crystal; space group; functional; magnetic moment [Bohr magnetons per atom]
WVS2Te2; No. 156; DFT-HSE06; 0.17
Mg2ScNi; P63cm; DFT-PBE; 0.00